Simulation summary

Calculations on Co3FeS8 (R-3) with r2SCAN (remark: metallic, and in good metals electrons carry most of the heat) yield a Pugh's ratio B/G of 1.54, a compressional wave velocity of 6.87 km s⁻¹, a shear wave velocity of 4.05 km s⁻¹, an average sound speed v_avg of 4.49 km s⁻¹, a Debye characteristic temperature of 556 K and a theoretical minimum κL of 1.4 W/(m K).

With r2SCAN, we obtain for Mg4Ag2Au3 (C2/m) (remark: metallic, and in good metals electrons carry most of the heat) a Pugh's ratio B/G of 4.17, a compressional wave velocity of 3.49 km s⁻¹, a shear wave velocity of 1.49 km s⁻¹, an average sound speed v_avg of 1.68 km s⁻¹, a Debye characteristic temperature of 192 K and a theoretical minimum κL of 0.53 W/(m K).

Calculations on C5NCl5 (Pc) with r²SCAN+rVV10 yield a Pugh's ratio B/G of 1.99, a compressional wave velocity of 3.23 km s⁻¹, a shear wave velocity of 1.77 km s⁻¹, an average sound speed v_avg of 1.97 km s⁻¹, a Debye characteristic temperature of 225 K and a theoretical minimum κL of 0.55 W/(m K).

Calculations on La3Ru2B2N3 (I4/mmm) with r2SCAN (remark: metallic, and in good metals electrons carry most of the heat) yield a Pugh's ratio B/G of 2.54, a compressional wave velocity of 5.80 km s⁻¹, a shear wave velocity of 2.95 km s⁻¹, an average sound speed v_avg of 3.30 km s⁻¹, a Debye characteristic temperature of 400 K and a theoretical minimum κL of 1.1 W/(m K).

With r²SCAN+U, we obtain for Sr2FeO3 (Immm) a Pugh's ratio B/G of 1.80, a compressional wave velocity of 5.94 km s⁻¹, a shear wave velocity of 3.36 km s⁻¹, an average sound speed v_avg of 3.74 km s⁻¹, a Debye characteristic temperature of 451 K and a theoretical minimum κL of 1.2 W/(m K).

Calculations on CuPd2PtO6 (Cmmm) with r2SCAN (remark: metallic, and in good metals electrons carry most of the heat) yield a Pugh's ratio B/G of 4.04, a compressional wave velocity of 5.59 km s⁻¹, a shear wave velocity of 2.41 km s⁻¹, an average sound speed v_avg of 2.72 km s⁻¹, a Debye characteristic temperature of 365 K and a theoretical minimum κL of 1.2 W/(m K).

Calculations on Sr2PdPtGa4 (Amm2) with r2SCAN (remark: metallic, and in good metals electrons carry most of the heat) yield a Pugh's ratio B/G of 2.25, a compressional wave velocity of 3.66 km s⁻¹, a shear wave velocity of 1.93 km s⁻¹, an average sound speed v_avg of 2.16 km s⁻¹, a Debye characteristic temperature of 231 K and a theoretical minimum κL of 0.54 W/(m K).

Calculations on EuSi6 (Cmcm) with r2SCAN (remark: metallic, and in good metals electrons carry most of the heat) yield a Pugh's ratio B/G of 1.76, a compressional wave velocity of 6.05 km s⁻¹, a shear wave velocity of 3.44 km s⁻¹, an average sound speed v_avg of 3.82 km s⁻¹, a Debye characteristic temperature of 428 K and a theoretical minimum κL of 1.0 W/(m K).

With r²SCAN+rVV10, we obtain for CaLaRh (R-3m) (remark: metallic, and in good metals electrons carry most of the heat) a Pugh's ratio B/G of 2.73, a compressional wave velocity of 2.93 km s⁻¹, a shear wave velocity of 1.45 km s⁻¹, an average sound speed v_avg of 1.63 km s⁻¹, a Debye characteristic temperature of 154 K and a theoretical minimum κL of 0.33 W/(m K).

Calculations on rock-salt CsI with r²SCAN+rVV10 yield a Pugh's ratio B/G of 2.43, a compressional wave velocity of 2.13 km s⁻¹, a shear wave velocity of 1.10 km s⁻¹, an average sound speed v_avg of 1.23 km s⁻¹, a Debye characteristic temperature of 95 K and a theoretical minimum κL of 0.16 W/(m K). Measurements on CsI (CsCl type, Pm-3m) find a longitudinal speed of sound of 2.225 km/s (286 K, Hill average from single-crystal constants, ultrasonic pulse) and a transverse speed of sound of 1.276 km/s (286 K, Hill average from single-crystal constants, ultrasonic pulse). Measurements on CsI (Pm-3m) find a Debye temperature of 127 K.

With r2SCAN, we obtain for Sc2TiO5 (Cmc2_1) a Pugh's ratio B/G of 2.42, a compressional wave velocity of 8.60 km s⁻¹, a shear wave velocity of 4.44 km s⁻¹, an average sound speed v_avg of 4.97 km s⁻¹, a Debye characteristic temperature of 638 K and a theoretical minimum κL of 1.8 W/(m K).

With r2SCAN, we obtain for ZrTiSbP (P-3m1) (remark: metallic, and in good metals electrons carry most of the heat) a Pugh's ratio B/G of 1.69, a compressional wave velocity of 5.91 km s⁻¹, a shear wave velocity of 3.40 km s⁻¹, an average sound speed v_avg of 3.77 km s⁻¹, a Debye characteristic temperature of 416 K and a theoretical minimum κL of 0.97 W/(m K).

With r2SCAN, we obtain for Sr3TeO6 (R-3) a Pugh's ratio B/G of 2.56, a compressional wave velocity of 5.47 km s⁻¹, a shear wave velocity of 2.77 km s⁻¹, an average sound speed v_avg of 3.11 km s⁻¹, a Debye characteristic temperature of 375 K and a theoretical minimum κL of 1.0 W/(m K).

With r2SCAN, we obtain for Nb2FeNiSn2 (I-42d) a Pugh's ratio B/G of 2.00, a compressional wave velocity of 5.68 km s⁻¹, a shear wave velocity of 3.11 km s⁻¹, an average sound speed v_avg of 3.46 km s⁻¹, a Debye characteristic temperature of 397 K and a theoretical minimum κL of 0.98 W/(m K).

Calculations on Ca2Ir2Ga (Immm) with r2SCAN (remark: metallic, and in good metals electrons carry most of the heat) yield a Pugh's ratio B/G of 2.34, a compressional wave velocity of 4.26 km s⁻¹, a shear wave velocity of 2.23 km s⁻¹, an average sound speed v_avg of 2.49 km s⁻¹, a Debye characteristic temperature of 271 K and a theoretical minimum κL of 0.65 W/(m K).

With r2SCAN, we obtain for Sc3AuC2 (P63/mmc) a Pugh's ratio B/G of 1.90, a compressional wave velocity of 5.53 km s⁻¹, a shear wave velocity of 3.07 km s⁻¹, an average sound speed v_avg of 3.42 km s⁻¹, a Debye characteristic temperature of 408 K and a theoretical minimum κL of 1.0 W/(m K).

With r²SCAN+rVV10, we obtain for In2S (R-3m) (remark: metallic, and in good metals electrons carry most of the heat) a Pugh's ratio B/G of 2.79, a compressional wave velocity of 3.23 km s⁻¹, a shear wave velocity of 1.59 km s⁻¹, an average sound speed v_avg of 1.79 km s⁻¹, a Debye characteristic temperature of 183 K and a theoretical minimum κL of 0.42 W/(m K).

With r²SCAN+rVV10, we obtain for TiSnS4 (C2/m) a Pugh's ratio B/G of 1.62, a compressional wave velocity of 4.19 km s⁻¹, a shear wave velocity of 2.44 km s⁻¹, an average sound speed v_avg of 2.70 km s⁻¹, a Debye characteristic temperature of 289 K and a theoretical minimum κL of 0.65 W/(m K).

Calculations on α-Na2B12H12 with r2SCAN yield a Pugh's ratio B/G of 2.06, a compressional wave velocity of 4.33 km s⁻¹, a shear wave velocity of 2.35 km s⁻¹, an average sound speed v_avg of 2.62 km s⁻¹, a Debye characteristic temperature of 364 K and a theoretical minimum κL of 1.1 W/(m K).

Calculations on BiCu2F6 (C2/m) with r2SCAN (remark: metallic, and in good metals electrons carry most of the heat) yield a Pugh's ratio B/G of 4.64, a compressional wave velocity of 3.60 km s⁻¹, a shear wave velocity of 1.47 km s⁻¹, an average sound speed v_avg of 1.67 km s⁻¹, a Debye characteristic temperature of 205 K and a theoretical minimum κL of 0.62 W/(m K).

Calculations on SrAg2Zn2 (I4/mmm) with r2SCAN (remark: metallic, and in good metals electrons carry most of the heat) yield a Pugh's ratio B/G of 4.26, a compressional wave velocity of 3.37 km s⁻¹, a shear wave velocity of 1.43 km s⁻¹, an average sound speed v_avg of 1.61 km s⁻¹, a Debye characteristic temperature of 172 K and a theoretical minimum κL of 0.45 W/(m K).

With r2SCAN, we obtain for TbCoGa5 (P4/mmm) (remark: metallic, and in good metals electrons carry most of the heat) a Pugh's ratio B/G of 1.56, a compressional wave velocity of 4.77 km s⁻¹, a shear wave velocity of 2.81 km s⁻¹, an average sound speed v_avg of 3.11 km s⁻¹, a Debye characteristic temperature of 361 K and a theoretical minimum κL of 0.88 W/(m K).

Calculations on Cu2RhTeO6 (P-1) with r2SCAN yield a Pugh's ratio B/G of 2.74, a compressional wave velocity of 5.20 km s⁻¹, a shear wave velocity of 2.58 km s⁻¹, an average sound speed v_avg of 2.89 km s⁻¹, a Debye characteristic temperature of 373 K and a theoretical minimum κL of 1.1 W/(m K).

Calculations on Sr3Zn2Al4 (C2/m) with r2SCAN (remark: metallic, and in good metals electrons carry most of the heat) yield a Pugh's ratio B/G of 1.32, a compressional wave velocity of 4.85 km s⁻¹, a shear wave velocity of 2.98 km s⁻¹, an average sound speed v_avg of 3.29 km s⁻¹, a Debye characteristic temperature of 331 K and a theoretical minimum κL of 0.69 W/(m K).